r²SCAN+U gives trigonal Ca4LaV3O13 (P-3, No. 147) an E_f of -3.08 eV atom⁻¹.
r²SCAN predicts that tetragonal Hf3Os2AgBi (I4/mmm, No. 139) has an E_f of -0.47 eV atom⁻¹.
r²SCAN gives orthorhombic SrCaLaCu2ZnSi3 (Ama2, No. 40) an E_f of -0.53 eV atom⁻¹.
r²SCAN predicts that rhombohedral Ti9H2 (R3m, No. 160) (no spin) has an E_f of -0.11 eV atom⁻¹.
r²SCAN predicts that Mg6IrV11O36 (Cm) (no spin) has an E_f of -2.52 eV atom⁻¹.
r²SCAN+rVV10 predicts that rhombohedral RbSn2As2 (R-3m, No. 166) has an E_f of -0.36 eV atom⁻¹.
r²SCAN+rVV10 gives triclinic Nd7B8C8Te2SeS2 (P1, No. 1) an E_f of -0.95 eV atom⁻¹.
r²SCAN predicts that hexagonal Hf5Be2C4 (P63/mmc, No. 194) has an E_f of -0.81 eV atom⁻¹.